Calculated properties

* BaNi2P2 (I4/mmm): DFT (r2SCAN) width of hyperbolic range 0.00 eV, mean interband ε2 from 800 to 2500 nm 14
* Mg2AuGa3 (Pmm2): DFT (r2SCAN) width of hyperbolic range 0.00 eV, mean interband ε2 from 800 to 2500 nm 27
* SrPdGe2Si (I4mm): DFT (r2SCAN) width of hyperbolic range 0.00 eV, mean interband ε2 from 800 to 2500 nm 31
* AgPdF4 (I4/mcm): DFT (r2SCAN) width of hyperbolic range 0.00 eV, mean interband ε2 from 800 to 2500 nm 5.4
* YScNi2Al4 (Amm2): DFT (r2SCAN) width of hyperbolic range 0.00 eV, mean interband ε2 from 800 to 2500 nm 28
* Mg2Ag2Ga3 (C2/m): DFT (r2SCAN) width of hyperbolic range 0.00 eV, mean interband ε2 from 800 to 2500 nm 46
* SrPt2In (R-3m): DFT (r2SCAN) width of hyperbolic range 0.17 eV, mean interband ε2 from 800 to 2500 nm 25
* Ag6Zn3Al2 (R-3m): DFT (r2SCAN) width of hyperbolic range 0.00 eV, mean interband ε2 from 800 to 2500 nm 46
* Ta4NbW3 (Pmmm): DFT (r2SCAN) width of hyperbolic range 0.00 eV, mean interband ε2 from 800 to 2500 nm 22
* Cu2Si (Cmmm): DFT (r2SCAN) width of hyperbolic range 0.00 eV, mean interband ε2 from 800 to 2500 nm 41
* Ba2In15Bi2 (R-3m): DFT (r2SCAN) width of hyperbolic range 0.00 eV, mean interband ε2 from 800 to 2500 nm 79
* Ca2Au4Al3Ge (P-4m2): DFT (r2SCAN) width of hyperbolic range 0.00 eV, mean interband ε2 from 800 to 2500 nm 47